## V_O with 2 added H near the a-Al$_2$O$_3$/a-SiO$_2$ interface, d$_{int}$ = 1.2 Å (in a-Al$_2$O$_3$, from interface #1)
HSE06 results
remark: one site in one model; includes a wider rearrangement of the stack; an unsure charge correction; a lower structure may be missing; the passivant doesn't stay bonded at the defect; not checked against measurements
binding energy (positive if bound) relative to 2 separate atoms of interstitial H 2.1 Å into the amorphous Al2O3 (Fermi level at the VBM of amorphous Al2O3): -0.17 eV